Calculated properties

At the optB88-vdW level, the neutral Mo vacancy (VMo) (site 1 of 5) in Nb3Mo5CN7 [Pm] (relative to the pure elements, supercell of 32 atoms) (remark: doubtful: it includes the strain energy of another functional's geometry) shows a formation energy E_f of 3.44 eV.